Calculated properties

## HfVSi (space group No. 129), crystal structure from r2SCAN
HSE06 results
(ρ₀λ)_a, constant mean free path: 13.5 ×10⁻¹⁶ Ω m²
resistivity–mean free path product for transport along c, constant-λ approximation: 30.7 ×10⁻¹⁶ Ω m²
ρλ product (constant mean free path, from the direction-averaged conductivity): 16.6 ×10⁻¹⁶ Ω m²

## aqueous equilibrium [Cu(CN)2(H2O)2]⁻ + CN⁻ ⇌ [Cu(CN)3]²⁻ + 2 H2O, ligand, in any protonation state: cyanide
ωB97M-V/SMD//B3LYP-D4 with no outer waters results
remark: this method missed its lab check; the method's mean absolute error on like measurements is 8.1 log units
log stability constant (log₁₀ K) at 25 °C: 8.7
standard reaction free energy ΔG° at 25 °C: -49.7 kJ/mol

## SiO2 (space group P3121), α-quartz structure, in shear on (01-11) along [2-1-10], other stresses relaxed
r2SCAN results
remark: the indices depend on the axes' setting, which may be turned 180° about c from the usual one; on a k-mesh that may miss the band edges
calculated band gap at 0% shear strain: 6.62 eV
calculated band gap at 1.4% shear strain: 6.62 eV
calculated band gap at 3.5% shear strain: 6.57 eV
calculated band gap at 7% shear strain: 6.49 eV
calculated band gap at 10.5% shear strain: 6.43 eV
calculated band gap at 14% shear strain: 6.37 eV

## tetragonal (P42/nmc) Hf0.5Zr0.5O2 with Ti on 18.8% of the cation sites, stress-free, one quasi-random Hf13Zr13Ti6O64 cell
r2SCAN results
remark: the same calculation in r2SCAN+rVV10 missed its lab check; the tetragonal cell is distorted, and is tetragonal only on average
total energy difference with respect to the polar Pca2_1 polymorph: 6.1 meV per formula unit